Within HSE06 hybrid DFT, a neutral Ni vacancy in SrNi2V2O8 in R-3 (52-atom cell, from the pure elements) (remark: doubtful: it includes the strain energy of another functional's geometry) is found to have a ΔEf of 6.33 eV.

Within DFT (PBEsol), the (110) surface of La2AsSe in P4/mmm (15.2 Å film) is found to have a workfunction of 2.84 eV.

the ClCsF6 (11-20) surface in R-3m (film 5.7 angstroms in thickness) was studied in DFT (PBEsol), where its E_vac − E_CBM equals 4.41 eV.

A (100)-oriented surface of NbSn2 intermetallic in I4/mmm (film 3.6 angstroms in thickness) was studied in r2SCAN meta-GGA, where its E_surf equals 1.28 J m⁻².